DFT results

r2SCAN meta-GGA gives Y2Ir3ZnSi4 (P-4m2, #115) an interband imaginary permittivity ε″ at 0.5 eV of 79, an interband imaginary permittivity ε″ at 0.75 eV of 55, an interband imaginary permittivity ε″ at 1 eV of 34, an interband imaginary permittivity ε″ at 1.25 eV of 26, an interband imaginary permittivity ε″ at 1.5 eV of 22 and an interband imaginary permittivity ε″ at 2 eV of 13.
r2SCAN meta-GGA gives V2Ru5P (Pbam, #55) a D(E_F) of 0.35 per eV per atom.
r2SCAN+rVV10 gives Ca2YHfBi4 (P2/m, #10) a D(E_F) of 0.28 per eV per atom.
r2SCAN meta-GGA predicts that CaLaAuSi3 (Fmmm) has a D(E_F) of 0.38 per eV per atom.
r2SCAN meta-GGA gives La2CuZn16 (R3m, #160) a La-5d N(E_F) per eV per La atom of 0.90, a La-4f N(E_F) per eV per La atom of 0.10, a Cu-3d N(E_F) per eV per Cu atom of 0.079 and a Zn-3d N(E_F) per eV per Zn atom of 0.007.
r2SCAN+rVV10 gives Rb2SrPaSe4 (P2/m, #10) a m_e* along b of 2.8 m_e and a conduction-band effective mass 15° off the bc-plane normal of 21 m_e.
r2SCAN meta-GGA predicts that Ra2SrRuO6 (Fm-3m) has a Ra-6d N(E_F) per eV per Ra atom of 0.11, a Sr-4d N(E_F) per eV per Sr atom of 0.087, a Ru-4d N(E_F) per eV per Ru atom of 2.21 and an O-2p N(E_F) per eV per O atom of 0.48.
r2SCAN+U predicts that LiTlCoF6 (P4_2nm, #102) has a 6s orbital population per Tl atom (occupied states) of 0.6, a VBM-referenced center of mass of the occupied Tl 6s partial DOS of -6.61 eV, a 6p orbital population per Tl atom (occupied states) of 0.5, a VBM-referenced center of mass of the occupied Tl 6p partial DOS of -4.57 eV, a 3d orbital population per Co atom (occupied states) of 7.1 and a VBM-referenced center of mass of the occupied Co 3d partial DOS of -2.05 eV.